First-principles data

PBEsol on HSE06 geometries run on α-gallium nitride, lithium-iron pair (Li_Ga–Fe_Ga), charge -1, spin 3, about Cs symmetry, nucleus: Ga with 4 N at 1.92 to 1.95 Å, 5.23 Å from the atom with the most spin (remark: a state with opposed spins is lower; not HSE06's ground state; not a gapped ground state in this method; the isotropic part lacks core polarization) finished: ⁶⁹Ga isotropic hyperfine coupling = -11.9 MHz, ⁶⁹Ga anisotropic hyperfine parameter b (A∥ = a + 2b) = 0.45 MHz